First-principles data

[r2SCAN+rVV10] O4PbSr3 (Pm-3m, No. 221): hole effective mass mh* harmonically averaged over directions = 0.181 m_e